Compound; Case; Method; Remark; Stacking energy with respect to AbC AcB [meV per unit cell]; vdW gap d_vdW (atomic plane to atomic plane) [angstrom]
a bilayer of PtSSe (Se-Pt-S from the bottom) on PtSe2 in AbC CbA stacking; sites lettered from the bottom, anions in capitals, strained to a common lattice; optB86b-vdW; "not checked against measurements; sensitive to the choice of valence shells"; 115.02; 3.764